Simulation summary

[r2SCAN-L] La1 O4 Sc2 (space group Cmcm): density of electronic states g(E) within roughly 0.4 eV on either side of the Fermi level = 0.278 states/eV per atom
[DFT (r2SCAN)] Ni2 Ru1 Si5 Ti2 (space group P4mm): density of electronic states g(E) within roughly 0.4 eV on either side of the Fermi level = 0.395 states/eV per atom, energy relative to the P4/mmm ordering = -4.641 meV per atom
[DFT-LDA] Rh1 Sn2 (space group Cmce), -2% axial strain in the [100] direction (remark: doubtful: the average over energy may be far from the value at the Fermi level itself, and can even change the other way): density of electronic states g(E) within roughly 0.4 eV on either side of the Fermi level = 0.394 states/eV per atom
[DFT (r2SCAN)] Cr1 Mn6 Ti5 (space group Immm), +1.5% axial strain in the [010] direction: density of electronic states g(E) within roughly 0.4 eV on either side of the Fermi level = 0.959 states/eV per atom, strain-induced change in total energy = 2.743 meV per atom, uniaxial stress σ (positive in tension) = 4.647 GPa
[r2SCAN+D3(BJ)] Ba1 O8 Sb5 (space group P4/m): density of electronic states g(E) within roughly 0.4 eV on either side of the Fermi level = 0.166 states/eV per atom
[TASK] Ca1 Co1 Ni1 Si2 (space group I-4): density of electronic states g(E) within roughly 0.4 eV on either side of the Fermi level = 0.509 states/eV per atom, DOS spin polarization near EF = 2.29 %, maximum local spin moment = 0.864 μB
[DFT (PBEsol)] N8 Ta5 Zr3 (space group Amm2), constrained to the Ta₅Nb₃N₈ lattice: density of electronic states g(E) within roughly 0.4 eV on either side of the Fermi level = 0.312 states/eV per atom, shear modulus (VRH average) = 215.2 GPa, aggregate Young's modulus Y (VRH) = 543.5 GPa, isotropic Poisson ratio (VRH) = 0.263, polycrystalline longitudinal elastic wave velocity vl = 7.217 km s⁻¹, vt (polycrystal) = 4.095 km s⁻¹
[hybrid DFT (HSE06)] Ni3Ag6In2 (space group C2/m): density of electronic states g(E) within roughly 0.4 eV on either side of the Fermi level = 0.336 states/eV per atom